HSEsol gives substitutional sulfur on the selenium site (S_Se) (site 4 of 8) in Mo2Se8TiW (Cm) (1 out of 16) a density of states within about 0.4 eV of the Fermi energy of 0.209 states/eV per atom.

r2SCAN meta-GGA predicts that a Ta-for-Nb substitution in tetragonal Ba$_3$Nb$_2$S$_7$ (I4/mmm, #139) (site fraction 1/4) has a density of states within about 0.4 eV of the Fermi energy of 0.258 states/eV per atom.